Calculated properties

We ran r2SCAN on an O atom (bonded to 1 In and 3 Ga; 3.86 Å from the defect) at an O vacancy holding two H (charge +2; as one H on metal and a hydroxyl; the missing O was bonded to 3 Ga; nearest metals Ga at 1.8 Å, Ga at 2.1 Å, Ga at 2.1 Å, Ga at 3.1 Å and Ga at 3.6 Å) in amorphous In-Ga oxide (In:Ga = 1:5) (remark: not checked against measurements; a learned potential made the glass; without the cell's charged background, about 0.2 eV higher per unit of positive charge; with the core hole its sign may differ) and found that its initial-state O 1s core-level binding energy shift relative to the O average in the defect-free film is 0.72 eV and its O 1s binding energy shift without final-state effects, relative to the same atom in the absence of the defect is 0.30 eV. We ran r2SCAN-D4//ωB97X-D3(BJ) on the gas-phase abstraction reaction of SiH$_{2}$I$_{2}$ with SiCl$_{3}$ to give SiH$_{2}$I and SiCl$_{3}$I (remark: the same calculation in ωB97M-V missed its lab check on activation energies; the saddle lies below the separated products) and found that its 298 K activation enthalpy for the doublet channel measured from the separated-reactant asymptote is -0.5 kJ/mol. When the splitting of the silicon–bromine bond of Si(SiH$_{3}$)$_{3}$–Br (a cluster mimicking silicon etched with a halogen) by HF$_{2}$⁻ in water (+1 explicit H2O, [etchant] = 1 M, associative route) is calculated with PBE0-D3(BJ)/SMD//B3LYP-D4 (remark: this method missed its lab check; rough, as its top isn't a saddle; with so few waters the barrier may be far off), the ΔG‡ at 25 °C (maximum rise in G from the reactants or any prior minimum) is 36.3 kJ/mol and the log10 of the Eyring rate constant per bond (s⁻¹) at 25 °C and 1 M etchant is 6.4. We ran r2SCAN+rVV10 on a loss peak (mostly the O-H stretch of hydrogen-bonded OH bonded to Si) in the infrared difference spectrum (after less before, reacting groups only, field normal to the surface, 20 cm-1 line width) of the step O-H* + SiMe3(NMe2) → O-SiMe3* + HNMe2 on β-Si$_{3}$N$_{4}$(0001) with 6.0 OH/nm² and 6.0 NH/nm² (slab model with a cell area of 1.5 nm²) (remark: such values missed their lab check in r2SCAN+rVV10; the product may have lower forms) and found that its vibrational frequency in the harmonic approximation is 3607 cm^-1. When a C atom (in C5H4N; bonded to H and 2 C; 3.7 Å above the adsorbate-free surface's top heavy atom) of reacted pyridine (split into C5H4N (on O and Pt) and H (on Pt)) on Pt(111), with a quarter layer of O in fcc hollows (2×2) (coverage 0.94 per nm²) is calculated with PBEsol ΔSCF on r2SCAN+rVV10 geometries (remark: its lab check passed, but had no case like this; other products may be lower), the E$_{B}$(C 1s) (E$_{F}$ = 0, calibrated to one experimental line) is 284.32 eV. We ran PBEsol on HSE06 geometries on Co on C's site in C in Fd-3m (charge -1, spin 1, about C3v symmetry, nucleus: C with 3 C at 1.49 to 1.52 Å and 1 Co at 1.76 Å, 1.76 Å from the atom with the most spin, mean of 3 alike) and found that its ¹³C isotropic hyperfine parameter a$_{iso}$ is 2.33 MHz, its ¹³C anisotropic hyperfine parameter b (A∥ = a + 2b) is 10.5 MHz and its net unpaired spin inside the atomic Voronoi polyhedron is 0.170 electrons. When the band of the O-H stretch of OH bonded to two Zr (4 modes per cell) at the reacting site before the step O-H* + HfCl4 → O-HfCl3* + HCl on hydroxylated m-ZrO$_{2}$(001) with 7.5 bridging OH/nm² (slab model with a cell area of 1.1 nm²) is calculated with rev-vdW-DF2 (remark: such values missed their lab check in r2SCAN+rVV10), the mean harmonic wavenumber weighted by IR intensity is 3687 cm^-1. When a Cr atom occupying a Hf lattice site (Cr$_{\mathrm{Hf}}$) in ZrHfO$_{4}$ in Pc, no. 7 (polar orthorhombic phase, Hf and Zr in alternate (001) planes, charge -2, spin 2, about C1 symmetry, nucleus: O with 1 Hf at 2.01 Å, 1 Cr at 2.09 Å and 1 Zr at 2.11 Å, 2.09 Å from the atom with the most spin) is calculated with DD-PBE0 on HSE06 geometries, the ¹⁷O hyperfine coupling (A$_{xx}$ + A$_{yy}$ + A$_{zz}$)/3 is 1.53 MHz, the axial component of the ¹⁷O hyperfine tensor, (A∥ − A$_{iso}$)/2 is 0.39 MHz, the ¹⁷O quadrupole coupling constant is 1.70 MHz and the net unpaired spin inside the atomic Voronoi polyhedron is 0.024 electrons. We ran r2SCAN on Y/Mo co-substituted Pca2₁ HfO$_{2}$ (Y on 12.5% of cation sites, Mo on 6.25% of cation sites) (zero pressure, single Hf$_{26}$Y$_{4}$Mo$_{2}$O$_{64}$ SQS realization, uniform (no nucleation or domain walls) switching through the tetragonal phase) (remark: the same calculation in r2SCAN+rVV10 missed its lab check; probably an upper bound; real films switch at far lower fields) and found that its forward intrinsic coercive field (maximum-slope estimate from the switching path) is 11.0 MV/cm and its backward intrinsic coercive field (maximum-slope estimate from the switching path) is 11.1 MV/cm. When an ordered monolayer of the alkyne C12H5F17 (R-C≡CH → RCC* + ½ H2, R = 1H,1H,2H,2H-perfluorodecyl) on pristine RuAl(110) (coverage 3.19 molecules nm⁻², 2 per surface cell) is calculated with BEEF-vdW on rev-vdW-DF2 geometries (remark: not checked against measurements; r2SCAN+rVV10's magnetism here may be an artefact), the energy of reaction per attached molecule starting from the unfunctionalised substrate and the gas (negative if downhill) is -2.56 eV and the work function of the unfunctionalized surface is 4.91 eV. When V_O near the SiO$_{2}$/Si$_{0.5}$Ge$_{0.5}$(001) interface, Si$_{0.5}$Ge$_{0.5}$ strained to Si (5.7 Å into the amorphous SiO2 from interface 1, total charge 0, reaction: Si-Si + a free H atom → Si• + H-Si, or a bridge of H) is calculated with r2SCAN (remark: one path at one site in one model; not checked against measurements), the transition-state energy relative to the neutral site plus a free H atom is -0.09 eV and the relative energy of the final state, neutral site plus free H atom as reference is -1.79 eV. We ran HSE06 (partly with r2SCAN force constants) + T-matrix and Boltzmann transport on a Zn interstitial (Zn$_{\mathrm{i}}$) in zinc-blende BN (charge state q = 0) (remark: the same calculation in r2SCAN missed its lab check; from a small supercell, whose images affect the defect strongly) and found that its concentration of defects at which the phonon thermal conductivity at 300 K falls by 10% is 1.4e+18 per cm³ and its concentration of defects at which the phonon thermal conductivity at 300 K falls by 50% is 2.3e+19 per cm³. When a surface O atom (bonded to 2 Ga, and to Hf of the adsorbate; 1.4 Å below the adsorbate-free surface's top heavy atom) beside the adsorbed product of the step O-Hf(NEtMe)3* + H2O → O-Hf(NEtMe)2(OH)* + HNEtMe (earlier: Hf(NEtMe)4 binds at O-H and loses NEtMe as HNEtMe) on amorphous InGaZnO4 with 6.9 OH per nm² (coverage 0.86 per nm²) is calculated with PBEsol ΔSCF on r2SCAN+rVV10 geometries (remark: its lab check passed, but had no case like this; one small patch, and a learned potential made the glass; the surface is metastable, as it has a lower form; the product may have lower forms), the O 1s binding energy (referenced to the vacuum level of the adsorbate-free surface, calibrated to one measured line) is 535.13 eV and the O 1s BE shift from the substrate signal is 0.48 eV. We ran LAK with a full core hole on r2SCAN geometries on an O atom (neighbours Ga at 1.91 Å (which has 4 O), Ga at 1.93 Å (5 O), In at 2.05 Å (5 O); 1.44 Å from the defect) at an O vacancy (charge +2; the missing O was bonded to 1 In and 2 Ga; nearest metals Ga at 1.7 Å, Ga at 2.0 Å, In at 2.5 Å, Ga at 3.0 Å and Ga at 3.0 Å) in amorphous InGaO_x (In/Ga = 1/2) (1 eV line broadening, absolute energy scale set by the measured peak of ZnO) (remark: not checked against measurements; a learned potential made the glass) and found that its X-ray absorption cross-section σ at O K-edge peak 1 of 4 is 1.24 Mb, its O K-edge XAS peak cross-section (peak 2 of 4) is 0.80 Mb, its photoabsorption cross-section σ at the 3rd of 4 O K-edge peaks is 0.63 Mb and its σ$_{abs}$ at the 4th of 4 O K-edge maxima is 0.42 Mb. We ran r2SCAN ΔSCF on a defect pair of an As atom occupying a N lattice site and a Cd atom occupying a Ga lattice site (As$_{\mathrm{N}}$–Cd$_{\mathrm{Ga}}$) in α-GaN (charge +1, atom: Ga with 3 N at 1.91 to 1.95 Å and 1 As at 2.30 Å, 2.3 Å from the defect) (remark: such values missed their lab check, which had only other elements) and found that its initial-state component of the gallium 2p XPS chemical shift, referenced to the defect-free host is 0.76 eV. We ran LAK on r2SCAN geometries on an O atom (bonded to 1 Ga and 3 Zn; to 2 Ga and 3 Zn without the defect; 2.33 Å from the defect) at an O vacancy holding one H (charge +1; as H on metal; the missing O was bonded to 2 Ga and 2 Zn; nearest metals Zn at 1.9 Å, Ga at 1.9 Å, Zn at 2.4 Å, Ga at 2.4 Å and Zn at 3.4 Å) in amorphous GaZnO_x (Ga/Zn = 2/1) (remark: such values missed their lab check; a learned potential made the glass) and found that its NQCC C_Q for ¹⁷O is -3.12 MHz. When an In atom (neighbours O at 2.12, 2.12, 2.16, 2.19, 2.33 and 2.46 Å; nearest metal Zn at 3.23 Å; 3.67 Å from the defect) at interstitial H (charge +1; as a hydroxyl; nearest metals Ga at 2.3 Å, In at 2.5 Å, Ga at 2.8 Å, In at 2.9 Å and Zn at 3.0 Å) in non-crystalline In–Ga–Zn oxide with [In]:[Ga]:[Zn] = 5:1:3 is calculated with HSE06 on r2SCAN geometries (remark: such values missed their lab check, which had only other elements; a learned potential made the glass; includes a lasting rearrangement of the glass), the ¹¹⁵In nuclear quadrupole coupling constant (C_Q) is 227 MHz and the η$_{Q}$ is 0.75. When CH$_{3}$O on acac-precovered Ir(111) (1.9 acac/nm²) (1.61 nm² cell, acac: acetylacetonate) is calculated with rev-vdW-DF2 (remark: this method missed its lab check on clean surfaces; the clean surface's cell may differ in width), the change in adsorption energy relative to the clean surface (positive = weaker binding) is -0.16 eV. When the initially bare (100) surface of ZrN after replacing 1.2 N per nm² with 2 O each (in-plane supercell area: 0.84 nm2) is calculated with r2SCAN+rVV10, the number of broken back bonds per cell is 0. When the reaction NiCp2(g) + 10 H2O2(g) → Ni(s) + 10 CO2(g) + 15 H2(g) is calculated with CCSD(T) with measured sublimation enthalpies, the reaction enthalpy at 298 K is -29.37 eV. We ran r2SCAN molecular dynamics on one impact of a neutral 25 eV Cl atom on initially bare Si(100), with buckled dimers (p(2×2)), after adding 13.5 F per nm² (incident along the normal, aimed at a point 0.1 Å from the highest Si atom, on a line that passes 1.30 Å from F 0.8 Å above the top and 1.50 Å from F 0.6 Å above the top, slab at 0 K, depths below the host's highest atom, negative above it) (remark: one trajectory, not a mean) and found that its potential energy change at 0.8 fs is -0.18 eV, its potential energy change at 6.1 fs is -0.14 eV, its potential energy change at 11.5 fs is 0.69 eV, its potential energy change at 17 fs is 4.67 eV, its potential energy change at 23.2 fs is 13.07 eV and its potential energy change at 27.9 fs is 7.96 eV. When gaseous IrCp(cod) (name: (1,5-cyclooctadiene)(cyclopentadienyl)iridium) is calculated with binary-encounter-Bethe (BEB) theory on G0W0 levels//ωB97X-D3(BJ) (remark: not checked against measurements), the peak total electron-impact ionisation cross-section is 43.2 Å² and the peak position of the electron-impact ionization cross section is 69 eV. We ran PBEsol ΔSCF on r2SCAN+rVV10 geometries on an O atom (bonded to H and P; donating an H bond to O; O-P 1.53 Å) of intact adsorbed BuPO3H2 on hydroxyl-covered anatase TiO$_{2}$(001) with a terminal OH density of 4.7 × 10¹⁴ cm⁻² (adsorbed at an areal density of 0.78/nm²) (remark: not checked against measurements; the real surface's full reconstruction is left out) and found that its core-level O 1s binding-energy shift (relative to O bonded to H and P in gaseous BuPO3H2) is -1.61 eV. When the reaction 1/2 S2(g) → S(surface) on bare Ru(10$\bar{1}$0) following sulfur adsorption, 2.2 × 10¹⁴ cm⁻² S added (in-plane supercell area: 0.92 nm2) is calculated with rev-vdW-DF2//r2SCAN+rVV10 (remark: r2SCAN+rVV10 missed its lab check; r2SCAN+rVV10's magnetism here may be an artefact), the average ΔE of reaction over the coverage range from zero to the present coverage is -3.59 eV and the mean ΔE$_{rxn}$ from 1.1 nm⁻² up to this coverage is -3.59 eV. When rutile TiO2 with 2 Y for Ti and 1 O vacancy in 8 formula units (lowest arrangement found, (110) film clamped to the lattice of IrO2, space group P1) is calculated with LDA (remark: not checked against measurements; the rutile cell may be better seen as another phase, as it has trigonal-prismatic sites; the rutile cell is partly reconstructed; for one orientation of the dopants; the film keeps a shear from its dopants' order), the ε$_{in}$-plane imposed through the basal lattice constant (tensile strain positive) is -5.45 % and the imposed in-plane lattice strain via the c-axis length (+ = tensile) is 1.28 %. When a defect pair of a N atom occupying an O lattice site and a Ti atom occupying a Ga lattice site (N$_{\mathrm{O}}$–Ti$_{\mathrm{Ga}}$) in β-Ga$_{2}$O$_{3}$ (net charge 0, O and Ga sites with O–Ga bond lengths of 1.84–1.94 Å (×3) and 1.94–2.07 Å (×6) respectively) is calculated with r2SCAN, the Bader charge of one Ga atom 3.2 Å from the defect center is 2.00 e, the mean Bader charge on 2 Ga atoms at 3.3 Å from the defect centre is 1.91 e, the mean Bader charge on 2 O atoms at 3.6 Å from the defect centre is -1.30 e and the mean Bader charge on 2 O atoms at 3.7 Å from the defect centre is -1.31 e. We ran ωB97M-V//r2SCAN+rVV10 on the reaction Zr(HCOO)2* + 2 F* → ZrF2(HCOO)2(g) at the added Zr atom (originally bonded to 6 F) on β-ZrF$_{4}$(100) with one added ZrF$_{4}$ unit (in-plane supercell area: 1.54 nm2) (remark: not checked against measurements) and found that its E$_{des}$ of the etch product is 3.44 eV. When an As atom occupying an O lattice site (As$_{\mathrm{O}}$) in cubic Sc$_{2}$O$_{3}$ (chemical potentials referenced to the elemental phases) is calculated with HSE06 (remark: an unsure finite-size correction; not checked against measurements), the defect formation energy at the valence band maximum (q = +7) is -5.05 eV. When the aqueous cleavage of the Sc-N bond of Sc(OH)2(H2O)-NHSc(OH)2(H2O) (a cluster model of ScN) by HF (3 further explicit waters, etchant at 1 mol/L, a path on which the metal first binds the new group) is calculated with r2SCAN-D4/SMD//B3LYP-D4 (remark: this method missed its lab check; includes the metal's uptake of water; the metal may hold too few waters; forms with a further bridge, which can be much lower, were left out), the Gibbs free energy of the first transition state (Sc-F bond formation) relative to the separated reactants at 25 °C is -62.6 kJ/mol, the free energy of the second transition state (Sc–N bond breaking and hydrogen transfer) with respect to the isolated reactants at 25 °C is -74.5 kJ/mol and the G$_{rel}$ of the product complex (25 °C, reference: infinitely separated reactants) is -176.3 kJ/mol. We ran r2SCAN ΔSCF on a defect pair of a P atom occupying a Si lattice site and a Si vacancy (P$_{\mathrm{Si}}$–V$_{\mathrm{Si}}$) in zircon (ZrSiO$_{4}$) (charge -3, atom: P with 4 O at 1.53 to 1.55 Å, part of the defect) (remark: such values missed their lab check, which had only other elements) and found that its ΔE$_{B}$(P 2p) relative to P_Si (q = +1) is -1.03 eV, its initial-state component of the P 2p XPS chemical shift, referenced to phosphorus substituting for silicon in the +1 charge state is -1.03 eV and its final-state contribution to the P 2p core-level shift relative to P on the Si site in charge state +1 is 0.00 eV. We ran HSE06 on Li on Zn's site in zinc-blende ZnSe in F-43m (in its lowest form at each charge) (remark: not checked against measurements) and found that its ΔE$_{f}$ (q = -1, E$_{F}$ = E$_{VBM}$) at a hydrostatic volume change ΔV/V$_{0}$ = -1.5% is -10 meV, its ΔE$_{f}$ (q = -1, E$_{F}$ = E$_{VBM}$) at a hydrostatic volume change ΔV/V$_{0}$ = +1.5% is 4 meV, its E$_{form}$(ε$_{biax}$ = -2%) − E$_{form}$(ε$_{biax}$ = 0), (001) plane, q = -1, E$_{F}$ = E$_{V}$ is -77 meV, its E$_{form}$(ε$_{biax}$ = +2%) − E$_{form}$(ε$_{biax}$ = 0), (001) plane, q = -1, E$_{F}$ = E$_{V}$ is -99 meV, its formation energy change ΔE$_{form}$ at the VBM for defect charge -1 (uniaxial stress ∥ [110], -1% strain) is -48 meV and its formation energy change ΔE$_{form}$ at the VBM for defect charge -1 (uniaxial stress ∥ [110], +1% strain) is -25 meV. We ran LAK + Landauer transport on Al substituting for Si at the Σ9 (221)[1$\bar{1}$0] symmetric tilt grain boundary of fluorite CoSi$_{2}$ (0.79 at/nm² of solute) (remark: the same calculation in r2SCAN missed its lab check on pure metals' clean boundaries; may not be converged) and found that its added area-specific resistance vs. the undoped boundary is -0.090 fΩ m², its Sharvin-corrected specific resistance is 1.97 fΩ m², its average probability of electron reflection is 61.4 % and its area-normalised Landauer conductance, G/A is 0.3117 ×10¹⁵ S/m².